Computed values

Task: estimate the optB86b-vdW result for a neutral vacant Mg site in Mg1 O4 Zn3 [Pm-3m, #221] (32-atom cell) (remark: doubtful: the moment doesn't fit the electron count, so bands are partly filled on this k-mesh).
Answer: total spin magnetic moment of the cell 0.995 μ_B and max. atomic spin moment m_s 0.050 μ_B

Q: What does DFT-LDA give for Zn-site Ga (site 5 of 6) in S5 Te1 Zn6 [Cm, #8] (1 in 12) (remark: doubtful)?
A: The total spin magnetic moment of the cell is 0.001 μ_B and the max. atomic spin moment m_s is 0.000 μ_B.